Interstitial Cr diffusion in GaAs (path: the lowest for long-range travel, charge +1) was studied in DFT (r2SCAN) (remark: this method missed its lab check), where its migration barrier at a hydrostatic volumetric strain of -1.5% equals 0.496 eV, its migration barrier at a hydrostatic volumetric strain of +1.5% equals 0.421 eV, its migration energy at -2% biaxial strain in the (001) plane for the most favorable orientation equals 0.517 eV, its migration energy at +2% biaxial strain in the (001) plane for the most favorable orientation equals 0.403 eV, its Em under [110] uniaxial stress at -1% strain (most favourable orientation) equals 0.461 eV and its Em under [110] uniaxial stress at +1% strain (most favourable orientation) equals 0.435 eV.
Within DD-PBE0 on HSE06 geometries, a substitutional La impurity at the Zr site complexed with a substitutional Ta impurity at the Zr site (La(Zr)–Ta(Zr)) in monoclinic ZrO2 (q = -1, S = 1/2, approximately C1 symmetry) is found to have a total spin population on the La atoms of 0.00 electrons, a total spin population on the O atoms of 0.25 electrons, a total spin population on the Ta atoms of 0.62 electrons and a total spin population on the Zr atoms of 0.12 electrons.
the aqueous cleavage of the Si-H bond of Si-H at a corner of a ten-atom cage cut from silicon and capped with H, as on a (111) face (a cluster model of silicon) by acid hydrolysis with H3O⁺ (3 additional explicit water molecules, 1 M etchant, direct pathway without adduct formation) was studied in r²SCAN-D4/SMD//B3LYP-D4 (remark: this method missed its lab check; the change with temperature is unreliable; probably too high, as the hydronium must stay beside the bond), where its base-10 logarithm of the per-bond Eyring rate in s⁻¹ at 80 °C and an etchant concentration of 1 mol L⁻¹ equals -13.2 and its base-10 logarithm of the per-bond Eyring rate in s⁻¹ at 160 °C and an etchant concentration of 1 mol L⁻¹ equals -10.2.
Within DFT-PBEsol, the band of the N-C stretch of CH2 bonded to C and N (mixed with the C-C stretch of CH3 bonded to C; the 3rd highest in wavenumber of 4 such; 2 modes per cell) at the reacting site after the step Hf(NEtMe)4 → Hf(NEtMe)3* + NEtMe* on bare β-Si3N4(0001) (1.5 nm² cell) (remark: the product may have lower forms) is found to have an average interatomic distance in the bonds that stretch of 1.466 Å.
Within HSE06 on r²SCAN geometries, the In vacancy at the P core of the 90° Shockley partial in InP (F-43m) (Burgers vector 1/6⟨112⟩, line along ⟨110⟩, glide plane (111), core structure: glide set, with the double-period reconstruction, one defect per 16.7 Å of line) (remark: the same calculation in r2SCAN missed its lab check in Si; includes the potential of a charged line, which depends on the cell; a neighbour fills the vacancy at the core or in the bulk) is found to have a dislocation binding energy with the Fermi level at the middle of the band gap, positive if attractive, defect charge +1 in the bulk and -1 at the dislocation core of 1.36 eV and a defect–dislocation binding energy for q = -3, positive for attraction of 1.94 eV.
the reaction SiHCl3* → SiCl3* + H* on Ni/Si-terminated NiSi(111) precovered with 8.6 CO per nm² (1.16 nm² cell) was studied in r²SCAN+rVV10//rev-vdW-DF2 (remark: the same calculation in rev-vdW-DF2 missed its lab check on clean surfaces' barriers; the surface itself rearranges), where its activation energy from the adsorbed reactant equals 1.96 eV, its TS energy vs. gas-phase reactant equals 1.54 eV and its transition-state energy relative to that on the clean surface, both referenced to the gas phase equals 1.69 eV.
solid Zr2(C6H15NSi)2(NMe2)4 (C6H15NSi has SMILES CC[Si]([N-2])(CC)CC) (molecular solid, space group: P21/c, formula units per primitive cell: 2, packing: hypothetical, from the Ti analog) was studied in PBE0-D4//rev-vdW-DF2 (remark: the same calculation in rev-vdW-DF2 missed its lab check on differences between like compounds; melting and decomposition are ignored; this method overstates metal-organics' vapor pressures, on average over tenfold), where its log10 of the vapor pressure in Pa at 25 °C equals -2.0, its log10 of the vapor pressure in Pa at 150 °C equals 4.0, its log10 of the vapor pressure in Pa at 200 °C equals 5.5, its log10 of the vapor pressure in Pa at 250 °C equals 6.7 and its T_sub(P_vap = 1 Torr) equals 375 K.
Within TASK, a silicon vacancy close to the Si(111)/SiO2 interface (Si side of interface 2, 1.5 Å in, site bound to 4 Si) (remark: one site in one model; a nearby site is lower; a lower state of another sort isn't counted; includes a wider rearrangement of the stack; the carrier is trapped on other atoms nearby; the same calculation in HSE06 missed its lab check) is found to have an effective Hubbard correlation energy U of the defect at charge -1 of 0.74 eV.
Within one-shot HSE06 on r²SCAN+rVV10 orbitals and geometries, a free-standing (001) film of 6 cation layers cut from polar orthorhombic (Pca21) Hf0.5Zr0.5O2 (polar axis c, Hf and Zr in alternate planes, 1×2 cell, with 2 × (OH⁻ added on the positive face and H⁺ added on the negative face), doped with 2 La for Hf and 1 O vacancy per 53 Å² cell, dopants in the middle layers) (remark: not checked against measurements; includes a rearrangement of a face) is found to have a solution energy E_sol of La from hexagonal La2O3, with release of monoclinic HfO2 of 0.061 eV per La.
an added Co atom in a-La2O3 (charge state +2, ground-state site in each structural model, averaged over models) was studied in DFT (r2SCAN) (remark: this method missed its lab check; a learned potential made the glass), where its d_min(Co–X), X = any neighbouring atom equals 1.84 Å.
A substitutional Al impurity at the Ga site complexed with a Ga vacancy (Al(Ga)–V(Ga)) in GaN (charge -3, C1 symmetry, atom: the defect's Al, with 4 N as neighbours) was studied in DFT (r2SCAN), where its on-site force constant along the stiffest axis (all other atoms fixed) equals 28.7 eV/Å², its second-largest eigenvalue of the single-atom Hessian (all other atoms frozen) equals 20.1 eV/Å² and its on-site force constant along the softest direction (all other atoms fixed) equals 17.8 eV/Å².
the aqueous cleavage of the Si-N bond of Si(OH)3-NHSi(OH)3 (a cluster model of silicon nitride) by H3PO4 with H3O⁺ (3 further explicit waters, etchant at 1 mol/L, its parts already together, associative path) was studied in ωB97M-V/C-PCM//B3LYP-D4 (remark: this method missed its lab check; ωB97M-V's Si-N barriers are far below those from measured etch rates), where its activation free energy at 25 °C (largest rise from the reactants or any earlier minimum) equals 54.3 kJ/mol and its decadic logarithm of the Eyring–Polanyi rate per bond in s⁻¹ at 25 °C with the pre-formed etchant complex at 1 mol dm⁻³ equals 3.3.